DFT results

crystal & symmetry & method & mean Bader charge (Hf) [e] & mean Bader charge (Au) [e] & mean Bader charge (C) [e] & mean Bader charge (Sb) [e] \\
\hline
hexagonal Hf4AuC2Sb & P-6m2 & DFT (r2SCAN) & 1.74 & -1.41 & -2.26 & -1.04 \\